MS0 run on YAg3Pd8Bi4 [I4/mmm] (remark: doubtful: it includes the strain energy of another functional's geometry) finished: excess enthalpy over a mechanical mixture of P4/mmm YPd2Bi and P4/mmm AgPd2Bi = -4.185 meV atom⁻¹